crystal, space group, system, functional, mean density of states in a window of roughly ±0.4 eV centred on EF [states/eV per atom]
ScAu₄Zn₃, #123, "neutral vacancy on the Au sublattice, simulation box of 32 atoms", r²SCAN+SOC, 0.358
Pt₆ZnSb, #225, "neutral vacancy on the Zn sublattice, simulation box of 32 atoms", HSE06, 0.477
Pt₂Ni₂Cu₂Al₉, #164, -, optB88-vdW, 0.213
Ti₂WCo₃Al₂Ge, #6, -, LDA, 0.780